Simulation summary

Q: What does rev-vdW-DF2 give for Rh(211) slab with adsorbed atomic H?
A: The nearest surface Rh distance from adsorbate H is 1.76 Å.